{"compound": "trigonal Zn3S2Se", "space_group": "P3m1", "system": "+4.5% biaxial strain in the (0001) plane, other dimensions held", "method": "optB88-vdW", "hole conductivity effective mass (directional harmonic mean) [m_e]": 0.364, "strain energy per atom [meV per atom]": 38.15, "mean in-plane stress (negative in compression) [GPa]": 5.836}
{"compound": "trigonal ScCu2GaO4", "space_group": "P-3m1", "method": "DFT-PBEsol", "remark": "doubtful", "hole conductivity effective mass (directional harmonic mean) [m_e]": 1.044}
{"compound": "GeSiP2", "space_group": "P3m1", "method": "rVV10", "hole conductivity effective mass (directional harmonic mean) [m_e]": 0.446}
{"compound": "monoclinic GeSn2N4", "space_group": "P21/m", "system": "-1% uniaxial strain along [001]", "method": "DFT-PBEsol", "remark": "doubtful", "hole conductivity effective mass (directional harmonic mean) [m_e]": 4.645}
{"compound": "AgGaSeTe", "space_group": "Cc", "system": "-2.4% biaxial strain in the (001) plane", "method": "DFT-PBE", "hole conductivity effective mass (directional harmonic mean) [m_e]": 0.113}
{"compound": "monoclinic MoSeS", "space_group": "C2/m", "system": "-1% biaxial strain in the (100) plane", "method": "PBE+D3(BJ)", "hole conductivity effective mass (directional harmonic mean) [m_e]": 0.902, "strain energy per atom [meV per atom]": 3.143, "mean in-plane stress (negative in compression) [GPa]": -2.572}
{"compound": "cubic K3SbCl6", "space_group": "Fm-3m", "method": "DFT (LDA)", "hole conductivity effective mass (directional harmonic mean) [m_e]": 1.332}
{"compound": "cubic SrBaZr2O6", "space_group": "Fm-3m", "method": "DFT-PBE", "remark": "doubtful", "hole conductivity effective mass (directional harmonic mean) [m_e]": 1.287}
{"compound": "Mg6CdZnSe8", "space_group": "C2/m", "method": "DFT (LDA)", "remark": "doubtful", "hole conductivity effective mass (directional harmonic mean) [m_e]": 0.606}
{"compound": "rhombohedral ScGaO3", "space_group": "R3c", "system": "on the lattice of ScAlO3", "method": "vdW-DF-C09", "hole conductivity effective mass (directional harmonic mean) [m_e]": 1.880}
{"compound": "monoclinic Al2TaNbO8", "space_group": "Cm", "system": "-1.5% biaxial strain in the (001) plane", "method": "WC", "hole conductivity effective mass (directional harmonic mean) [m_e]": 2.563, "strain energy per atom [meV per atom]": 6.601, "mean in-plane stress (negative in compression) [GPa]": -6.107}
{"compound": "trigonal In2AlN3", "space_group": "P3m1", "system": "+1% biaxial strain in the (0001) plane", "method": "PBEsol+D3", "hole conductivity effective mass (directional harmonic mean) [m_e]": 0.254, "strain energy per atom [meV per atom]": 2.191, "mean in-plane stress (negative in compression) [GPa]": 2.500}
{"compound": "orthorhombic Hf3GeO8", "space_group": "Cmmm", "method": "DFT-r2SCAN", "remark": "doubtful", "hole conductivity effective mass (directional harmonic mean) [m_e]": 0.864}
{"compound": "trigonal WMoSe2Te2", "space_group": "P3m1", "system": "at 1.5 GPa", "method": "DFT (LDA)", "hole conductivity effective mass (directional harmonic mean) [m_e]": 0.995}
{"compound": "Ruddlesden-Popper Sr2TiO4", "space_group": "I4/mmm", "method": "DFT-PBEsol", "hole conductivity effective mass (directional harmonic mean) [m_e]": 1.471}
{"compound": "monoclinic Ge2Si3", "space_group": "C2/m", "system": "+1% biaxial strain in the (001) plane", "method": "DFT-r2SCAN", "hole conductivity effective mass (directional harmonic mean) [m_e]": 0.186, "strain energy per atom [meV per atom]": 2.250, "mean in-plane stress (negative in compression) [GPa]": 1.784}